Calculated properties

## monoclinic PtCuAl₂ in P2₁, (001)-oriented surface, 4.8 Å slab
PBEsol results
mean distance to the nearest neighbour: 2.460 Å
distance between the film's outermost nuclei: 2.972 Å
shortest distance between two atoms: 2.437 Å

## ZrTiSi2 in Pmn21, (100) surface, 5.6 Å film
PBE results
mean distance to the nearest neighbour: 2.503 Å
distance between the film's outermost nuclei: 3.920 Å
shortest distance between two atoms: 2.395 Å

## 211 MAX phase Zr₂CAl, (10-10)-oriented surface, 14.2 Å slab
PBEsol results
mean distance to the nearest neighbour: 2.409 Å
distance between the film's outermost nuclei: 12.77 Å
shortest distance between two atoms: 2.195 Å

## KCaCO3F in P-6m2, (11-20) surface, 5.1 Å film
PBEsol results
mean distance to the nearest neighbour: 1.772 Å
distance between the film's outermost nuclei: 4.461 Å
shortest distance between two atoms: 1.263 Å

## monoclinic Sn₂SSe₃ in Cm, 2D sheet, number of layers: 1
r2SCAN+D3(BJ) results
mean distance to the nearest neighbour: 2.648 Å
height between the outermost atoms: 3.187 Å
lattice constant a: 3.781 Å
lattice constant b: 6.541 Å

## 2H-tin disulfide, 2D sheet, 3-layer
PBE+D3(BJ) results
mean distance to the nearest neighbour: 2.585 Å
height between the outermost atoms: 14.61 Å
mean spacing of the layers: 5.820 Å

## stibnite antimony trisulfide in Pnma, 2D sheet, 3-layer
r2SCAN+D3(BJ) results
mean distance to the nearest neighbour: 2.500 Å
height between the outermost atoms: 16.21 Å
mean spacing of the layers: 5.748 Å

## hexagonal AlHfN₂F in P-6m2, (11-20)-oriented surface, 6.6 Å slab
PBE results
mean distance to the nearest neighbour: 1.839 Å
distance between the film's outermost nuclei: 8.444 Å
shortest distance between two atoms: 1.715 Å

## B1 zinc oxide, (110)-oriented surface, 7.7 Å slab
PBE results
mean distance to the nearest neighbour: 2.082 Å
distance between the film's outermost nuclei: 5.985 Å
shortest distance between two atoms: 2.059 Å

## orthorhombic SrCu₂O₃ in Pmmn, (100)-oriented surface, 9.9 Å slab
PBE results
mean distance to the nearest neighbour: 2.007 Å
distance between the film's outermost nuclei: 8.279 Å
shortest distance between two atoms: 1.860 Å

## orthorhombic PtNiGeSi in Pmn2₁, (100)-oriented surface, 5.3 Å slab
PBE results
mean distance to the nearest neighbour: 2.342 Å
distance between the film's outermost nuclei: 3.613 Å
shortest distance between two atoms: 2.253 Å

## fcc nickel, (001)-oriented surface, 8.7 Å slab
PBEsol results
mean distance to the nearest neighbour: 2.414 Å
distance between the film's outermost nuclei: 6.830 Å
shortest distance between two atoms: 2.405 Å